DFT results

ordered LiCl0.5Br0.5 in Pmc2_1 by PBEsol → heat of formation -1.76 eV per atom